When TlBO3 (Pnma, no. 62) is calculated with r²SCAN+rVV10, the density is 8.15 g/cm³, the energy above competing phases is 158 meV/atom and the cohesive energy is 5.04 eV/atom.